Formula	Symmetry	Case	Functional	Remark	log10 of the vacancy concentration per host atom required to trap 50% of the C at 100 °C	log10 of the vacancy concentration per host atom required to trap 50% of the C at 400 °C	log10 of the vacancy concentration per host atom required to trap 50% of the C at 800 °C
NbN	P-6m2	C trapped at a vacancy of Nb	PBEsol on rescaled r2SCAN geometries	not checked against measurements	-29.2	-16.3	-10.4